When Sn_{Se} (site 1 of 4) in 4H(a)-TaSe2 (substitution level 1/32) is calculated with HSE06+D3(BJ) (remark: doubtful: the cells may differ in a second way, such as a distortion that only some of them made, so their differences needn't come from the stated change), the electronic DOS in a window of about ±0.4 eV centered on the Fermi energy is 0.369 states/eV per atom.
When VCrMnGe (F-43m) is calculated with MACE-MPA-0 (machine-learned potential), the V/N is 12 A^3/atom.
When Mg_{Ni} in Ni2InO4 (nickel indium oxide) (#141) (substitution level 1/8) is calculated with HSE06 (remark: doubtful: the cell isn't fully relaxed), the ΔE_sub is -3.8 eV.
We ran PBEsol+DMFT on the (111) surface of L12 VPd3 (8.9-Å-thick slab) and found that its theoretical bandgap energy is 0.0 eV.
We ran r2SCAN on Zr substituting for V in VFe4AlSi2 (R-3m) (1 in 4) and found that its a-axis length is 3.953 Å, its length of lattice vector c is 19.43 Å, its mean dopant–neighbour distance over the 8 closest atoms is 2.488 Å and its ΔV/V (per-atom volumes) is 2.591 %.
When Ga_{Zn} (6-fold site) in SrZn5 intermetallic (#191) (substitution level 1/30) is calculated with HSEsol, the electronic DOS in a window of about ±0.4 eV centered on the Fermi energy is 0.315 states/eV per atom.
When 4H-AgI (P63mc) is calculated with LDA, the theoretical bandgap energy is 1.3 eV. Measurements on AgI (wurtzite, P63mc) find a band gap of 2.8 eV (300 K).
When S_{O} (4-fold site) in BaCoSe2O8 (#148) (substitution level 1/24) is calculated with HSE06, the ΔE_sub is 2.4 eV.
When neutral Va_{S} in a sheet of Hf2SnS6 (hafnium tin sulfide) (36-atom simulation cell) is calculated with r2SCAN+D3(BJ)-ATM (remark: doubtful), the electron affinity is 5.4 eV.
We ran r2SCAN on Ru_{Fe} in SrSc2FeO6 (strontium scandium iron oxide) (#148) (substitution level 1/4) (remark: doubtful: two programs disagree under PBEsol) and found that its ΔE_sub is -0.6 eV.
When Zr8C2SO (#12) is calculated with r2SCAN, the K0 is 136 GPa.
When a two-dimensional structure of VSnS4 (vanadium tin sulfide) (#13) (2-layer slab) is calculated with LDA (remark: doubtful: differences from other cells or methods may come from unequal k-meshes, smearings or other settings), the spin polarization ratio near the Fermi energy is 57.60 %.